Simulation summary

| Compound | Space group | Method | Result |
|---|---|---|---|
| HfVTe4 | P2/m | r²SCAN+rVV10 | hafnium 5d density of states at the Fermi energy per eV per hafnium atom 0.13; vanadium 3d density of states at the Fermi energy per eV per vanadium atom 0.77; tellurium 5s density of states at the Fermi energy per eV per tellurium atom 0.004; tellurium 5p density of states at the Fermi energy per eV per tellurium atom 0.28 |
| MgZr2Rh | P4mm, no. 99 | r2SCAN | zirconium 4d density of states at the Fermi energy per eV per zirconium atom 0.49; rhodium 4d density of states at the Fermi energy per eV per rhodium atom 0.16 |
| Rh2B | Pnma | r2SCAN | rhodium 4d density of states at the Fermi energy per eV per rhodium atom 1.06; boron 2p density of states at the Fermi energy per eV per boron atom 0.096 |
| TaRuOsAl | F-43m, no. 216 | r2SCAN | tantalum 5d density of states at the Fermi energy per eV per tantalum atom 0.038; ruthenium 4d density of states at the Fermi energy per eV per ruthenium atom 0.014; osmium 5d density of states at the Fermi energy per eV per osmium atom 0.012; aluminum 3p density of states at the Fermi energy per eV per aluminum atom 0.001 |
| CoIr | Pmmn, no. 59 | r2SCAN | cobalt 3d density of states at the Fermi energy per eV per cobalt atom 1.12; iridium 5d density of states at the Fermi energy per eV per iridium atom 0.87 |
| Sr3Cu2Si3 | Cmcm | r2SCAN | strontium 4d density of states at the Fermi energy per eV per strontium atom 0.46; copper 3d density of states at the Fermi energy per eV per copper atom 0.14; silicon 3p density of states at the Fermi energy per eV per silicon atom 0.68 |
| HfAuB | Cmcm, no. 63 | r2SCAN | hafnium 5d density of states at the Fermi energy per eV per hafnium atom 0.43; gold 5d density of states at the Fermi energy per eV per gold atom 0.058; boron 2p density of states at the Fermi energy per eV per boron atom 0.067 |
| A-site-ordered perovskite PrCu3Mn4O12 | - | r²SCAN+U | praseodymium 5d density of states at the Fermi energy per eV per praseodymium atom 0.004; copper 3d density of states at the Fermi energy per eV per copper atom 0.050; manganese 3d density of states at the Fermi energy per eV per manganese atom 0.39; oxygen 2p density of states at the Fermi energy per eV per oxygen atom 0.079 |
| SrYNiTe3 | C2/m, no. 12 | r²SCAN+rVV10 | strontium 4d density of states at the Fermi energy per eV per strontium atom 0.036; yttrium 4d density of states at the Fermi energy per eV per yttrium atom 0.14; nickel 3d density of states at the Fermi energy per eV per nickel atom 1.04; tellurium 5s density of states at the Fermi energy per eV per tellurium atom 0.003; tellurium 5p density of states at the Fermi energy per eV per tellurium atom 0.10 |
| Pd5InBi | P4/mmm, no. 123 | r2SCAN | palladium 4d density of states at the Fermi energy per eV per palladium atom 0.13; indium 5s density of states at the Fermi energy per eV per indium atom 0.039; indium 5p density of states at the Fermi energy per eV per indium atom 0.19; bismuth 6s density of states at the Fermi energy per eV per bismuth atom 0.047; bismuth 6p density of states at the Fermi energy per eV per bismuth atom 0.31 |
| La3Ag2Sn4 | C2/m, no. 12 | r2SCAN | lanthanum 5d density of states at the Fermi energy per eV per lanthanum atom 0.75; lanthanum 4f density of states at the Fermi energy per eV per lanthanum atom 0.056; silver 4d density of states at the Fermi energy per eV per silver atom 0.039; tin 5s density of states at the Fermi energy per eV per tin atom 0.023; tin 5p density of states at the Fermi energy per eV per tin atom 0.16 |
| Sc3Au4Ga4 | Immm | r2SCAN | scandium 3d density of states at the Fermi energy per eV per scandium atom 0.85; gold 5d density of states at the Fermi energy per eV per gold atom 0.092; gallium 4s density of states at the Fermi energy per eV per gallium atom 0.026; gallium 4p density of states at the Fermi energy per eV per gallium atom 0.28 |